Calculated properties

KMgP [P4/nmm], holes
functional: HSE06 + spin-orbit coupling
thermopower S with 1e+18 carriers/cm³ at 300 K: 635 μV K⁻¹
thermopower S with 1e+19 carriers/cm³ at 300 K: 438 μV K⁻¹
thermopower S with 1e+20 carriers/cm³ at 300 K: 249 μV K⁻¹
thermopower S with 1e+21 carriers/cm³ at 300 K: 88 μV K⁻¹